rev-vdW-DF2 gives a Sn3Ge5C2(010) slab in Imm2, orthorhombic (7.7 Å slab) a workfunction of 4.26 eV.

r²SCAN gives substitutional Tl on the Al site (Tl_Al) in Sr3Ga2Al2 in C2/m, monoclinic (sublattice concentration 1/8) a unit-cell edge length a of 12.11 Å, a lattice constant b of 4.469 Å, a unit-cell parameter c of 8.644 Å, a mean dopant–neighbour distance over the 3 closest atoms of 2.728 Å and a per-atom volume change ΔV/V0 of 0.915 %.

GGA-PBEsol predicts that Ag3AuAl2 in Amm2, orthorhombic has a mean atomic volume of 16.0 A^3/atom.

r²SCAN+rVV10 predicts that Ag substituting for Te (next to 3 As) in Ge2As2Te5 in P-3m1 (1 in 20) has a substitution energy of 1.04 eV.